Simulation summary

| Formula | Space group | Case | Functional | Computed electronic band gap [eV] |
|---|---|---|---|---|
| Sn₂Ru₃ | R3̄m, rhombohedral | - | PBEsol | 0.00 |
| W2MoSi6 | C222 | -3% biaxial strain in the (010) plane | revTPSS | 0.00 |